First-principles data

hexagonal GaN, F-for-N substitution adjacent to a Fe-for-Ga substitution, charge +2, spin 5/2, about Cs symmetry, nucleus: Ga with 4 N at 1.94 to 1.95 Å, 3.23 Å from the atom with the most spin / HSE (remark: the isotropic part lacks core polarization) / principal value of A(⁶⁹Ga) closest to zero: 5.29 MHz / middle principal value of A(⁶⁹Ga) by magnitude: 5.88 MHz / ⁶⁹Ga principal hyperfine coupling constant (largest in magnitude): 10.1 MHz
β-Ga2O3 [C2/m], In-for-Ga substitution adjacent to a Zn-for-Ga substitution, charge 0, spin 1/2, on the Ga site with 4 O at a mean 1.84 Å and the Ga site with 6 O at a mean 2.00 Å, about Cs symmetry, nucleus: Ga with 6 O at 1.92 to 2.08 Å, 2.05 Å from the atom with the most spin, mean of 2 alike / HSE (remark: the isotropic part lacks core polarization) / principal value of A(⁶⁹Ga) closest to zero: -49.8 MHz / middle principal value of A(⁶⁹Ga) by magnitude: -50.6 MHz / ⁶⁹Ga principal hyperfine coupling constant (largest in magnitude): -52.1 MHz